At the PBEsol on HSE06 geometries level, Au on Si's site next to N on Si's site in diamond cubic Si (Fd-3m) (charge -1, spin 1/2, about Cs symmetry, nucleus: Si with 4 Si at 2.36 to 2.37 Å, 5.9 Å from the atom with the most spin, mean of 2 alike) (remark: the isotropic part lacks core polarization) shows a ²⁹Si isotropic hf coupling (Axx + Ayy + Azz)/3 of -32.3 MHz and an axial spin-dipolar term b of the ²⁹Si A-tensor (A∥ = a_iso + 2b) of -3.65 MHz.